Simulation summary

The (11-20) surface of LaPdSi in P6_3/mmc (6.3-Å-thick slab) was studied in DFT-PBEsol, where its density of states within about 0.2 eV of the Fermi energy equals 1.076 states/eV per atom.

The (100) surface of PdAg3 in Pmmn (7.0 Å film) was studied in TASK (remark: doubtful), where its density of states within about 0.2 eV of the Fermi energy equals 0.291 states/eV per atom.

The (110) surface of Ag4Al in I4/m (4.5 Å film) was studied in DFT (LDA) (remark: doubtful), where its density of states within about 0.2 eV of the Fermi energy equals 0.309 states/eV per atom.

Within DFT-HSE06, a (0001) surface slab of Sc3Zr (slab thickness of about 8 Å) is found to have a density of states within about 0.2 eV of the Fermi energy of 1.161 states/eV per atom.

The (001) surface of Ti2V3C4 in C2/m (19.0 Å film) was studied in HISS, where its density of states within about 0.2 eV of the Fermi energy equals 0.323 states/eV per atom.

The (100) surface of TiCoGe in Pnma (12.3-Å-thick slab) was studied in r2SCAN+rVV10, where its density of states within about 0.2 eV of the Fermi energy equals 0.507 states/eV per atom.

A (0001) surface slab of Mn2Ga2Si (thickness t ≈ 10 Å (ordered-cell indices)) was studied in DFT-r2SCAN, where its density of states within about 0.2 eV of the Fermi energy equals 0.498 states/eV per atom, its DOS spin polarization near E_F equals -48.91 % and its largest atomic spin magnetic moment equals 3.409 Bohr magnetons.

Within DFT-PBEsol, the (101) surface of Y3Ni2Zn in P4/mmm (12.9-Å-thick slab) is found to have a density of states within about 0.2 eV of the Fermi energy of 0.739 states/eV per atom.

molybdenum phosphide in I4_1md was studied in DFT-PBEsol, where its density of states within about 0.2 eV of the Fermi energy equals 0.594 states/eV per atom and its average Fermi velocity equals 4.074 10⁵ m/s.

The (101) surface of Rh4PtGa5 in P4/mmm (8.6-Å-thick slab) was studied in DFT-HSE06, where its density of states within about 0.2 eV of the Fermi energy equals 0.269 states/eV per atom.

Within rVV10, an isolated sheet of germanium telluride in R-3m (4-layer-thick film) is found to have a density of states within about 0.2 eV of the Fermi energy of 0.054 states/eV per atom.

Within DFT-HSE06, the (11-20) surface of CuGaSn in R-3m (10.7-Å-thick slab) (remark: doubtful) is found to have a density of states within about 0.2 eV of the Fermi energy of 0.285 states/eV per atom.

Ir5InAl4 in P4/mmm was studied in DFT-PBEsol, where its density of states within about 0.2 eV of the Fermi energy equals 0.245 states/eV per atom, its Voigt–Reuss–Hill shear modulus equals 108.3 GPa, its polycrystalline Young's modulus (Hill) equals 281.1 GPa, its C11 equals 398.6 GPa, its C12 equals 132.2 GPa and its C13 equals 171.8 GPa.

Within DFT-r2SCAN, the (001) surface of Rh2Ga5 in C2/c (3.6-Å-thick slab) is found to have a density of states within about 0.2 eV of the Fermi energy of 0.705 states/eV per atom.

Within DFT (LDA), the (110) surface of B2 AlY (15.1-Å-thick slab) is found to have a density of states within about 0.2 eV of the Fermi energy of 0.506 states/eV per atom.

The (110) surface of Ta2MnFe in Fm-3m (6.4-Å-thick slab) was studied in DFT-PBEsol, where its density of states within about 0.2 eV of the Fermi energy equals 1.033 states/eV per atom, its DOS spin polarization near E_F equals -24.23 % and its largest atomic spin magnetic moment equals 0.748 Bohr magnetons.